Formula & Space group & System & Theory & Remark & Result \\
\hline
Al substituting for Ni at the Σ3 (111)[1-10] symmetric tilt grain boundary in CsCl-type NiAl & - & 7.04 solute atoms per nm² & PBEsol + Landauer transport & the same calculation in r2SCAN missed its lab check on pure metals' clean boundaries; may not be converged & change in specific resistance relative to the clean grain boundary 0.663 fΩ m²; RA 1.34 fΩ m²; mean electron reflectivity 59.3 %; ballistic Landauer conductance per unit area 0.4416 ×10¹⁵ S/m² \\
WSi2 & I4/mmm & Ge on Si's site & DFT (PBEsol) & not checked against measurements & ΔE$_f$ relative to the most stable Ge site (W-rich limit set by E$_f$ = 0 for a native defect) 0.00 eV; ΔE$_f$ relative to the most stable Ge site (Si-rich limit set by E$_f$ = 0 for a native defect) 0.00 eV; ΔE$_f$ relative to the most stable Ge site (midpoint chemical potentials) 0.00 eV \\
Au & Fm$\bar{3}$m, no. 225 & nickel on a gold site at a coherent twin boundary (CTB) on (111) & r2SCAN meta-GGA & - & QTAIM charge of Ni in the site adjacent to the fault plane 0.39 e; d$_{min}$(Ni–X) at the site nearest the fault plane, X = any neighboring atom 2.852 Å; Q$_{Bader}$(Ni), far from the fault 0.39 e; Ni nearest-neighbour distance far from the fault plane 2.842 Å; ΔV$_{rel}$ at a site remote from the fault plane -6.4 Å³ \\
Mo & Im-3m & free-standing 1.1 nm thick (100) film, 7 atomic layers, with 10.1 N atoms/nm² adsorbed in an ordered layer on the top face, 300 K, current along [011] & RPBE on rescaled r2SCAN geometries & not checked against measurements; for the clean film: functionals differ widely on its moments & ballistic conductance relative to the clean film along the same crystal direction 0.777 \\